* GdNiAl (space group P-62m): DFT (PBEsol) (remark: without LO-TO splitting) highest zone-center phonon frequency 308 cm⁻¹
* Mg14NiSn (space group P-6m2), neutral B interstitial, 32-atom cell, from the pure elements: r2SCAN meta-GGA (remark: doubtful: it includes the strain energy of another functional's geometry) formation energy 0.89 eV
* Sc6BSe5 (space group C2/m), neutral Se interstitial, 36-atom cell: r2SCAN+D3(BJ)-ATM density of states within about 0.4 eV of the Fermi level 0.383 states/eV per atom
* tetragonal Ba2AuTe2F2 (space group P-4m2, tetragonal), V(Ba)^{0}, 28-atom simulation cell, with respect to the elemental phases: mBEEF (remark: doubtful: it includes the strain energy of another functional's geometry) formation energy 5.60 eV
* rhombohedral K$_2$MgC$_2$O$_6$ (space group R$\bar{3}$m), neutral vacancy on the O sublattice, 44-atom supercell, referenced to the pure elements: DFT (PBEsol) formation energy 5.03 eV
* monoclinic Co-Cu-Ni compound Co$_3$Cu$_4$Ni (space group Pm): DFT (PBEsol) net magnetic moment 0.65 μB per atom
* monoclinic Sc$_3$SiTe$_2$ (space group C2/m): WC density of states within about 0.4 eV of the Fermi level 0.424 states/eV per atom
* monoclinic sodium cadmium tin oxide Na$_2$CdSnO$_4$ (space group P2/m), S atom occupying an O lattice site (next to 1 Cd, 3 Na and 2 Sn), 1-in-16 replacement: HSE06 hybrid DFT calculated widest gap near the Fermi level 2.765 eV, calculated gap between filled and empty levels 2.765 eV